At the the study of a defect in DD-RSH-CAM (with r2SCAN+rVV10's lattice and size correction) level, interstitial H in As2Te3 (P21/c) shows a DD-RSH-CAM donor transition level below the conduction band minimum of 0.64 eV, a defect acceptor level above the VBM (DD-RSH-CAM) of 0.43 eV, a deepest defect level from the nearest band edge (DD-RSH-CAM) of 0.43 eV and a DD-RSH-CAM formation energy of H_i⁺ at the VBM referenced to H2 gas of 1.07 eV.

At the r2SCAN meta-GGA level, SrLi2GeS4 (I-42m, tetragonal) shows a vertical energy gap from the conduction band edge to the next band up of 2.23 eV, a closest approach in energy of the top valence band to the next lower band around the VBM of 0.36 eV, an effective hole mass mh* along the direction of smallest mass of 0.79 m_e, a maximum eigenvalue of the hole effective-mass tensor of 1.42 m_e, an energy separation between the VBM and the opposite-spin valence band edge of 0.00 eV and an energy separation between the highest and second-highest valence bands at the VBM k-point of 0.44 eV.

According to r2SCAN+rVV10, VCu2CsS4 (P222_1, orthorhombic) has a density ρ of 3.51 g/cm3, a formation energy ΔEcp relative to the most competing phases of 31 meV/atom and a cohesive energy of the solid of 4.26 eV per atom.

According to r2SCAN meta-GGA, Al4GeP3 (P-43m, cubic) has a density ρ of 2.65 g/cm3, a formation energy ΔEcp relative to the most competing phases of 142 meV/atom, a cohesive energy of the solid of 3.97 eV per atom and a DOS(EF) of 0.68 per eV per atom.

At the r2SCAN meta-GGA level, CuKS (Pnma, orthorhombic) shows a density ρ of 2.54 g/cm3, a formation energy ΔEcp relative to the most competing phases of -7 meV/atom and a cohesive energy of the solid of 3.43 eV per atom.

According to r2SCANh, RePTe (Pmn2_1, orthorhombic) has an atomic volume of 18.6 Å^3/atom.

At the r2SCAN meta-GGA level, YOsB2 (Pnma) shows a net spin moment of 0.00 Bohr magnetons per atom.

At the r2SCAN+rVV10 level, Cs3SiF7 (P4/mbm, tetragonal) shows a density ρ of 4.58 g/cm3, a formation energy ΔEcp relative to the most competing phases of -16 meV/atom and a cohesive energy of the solid of 4.60 eV per atom.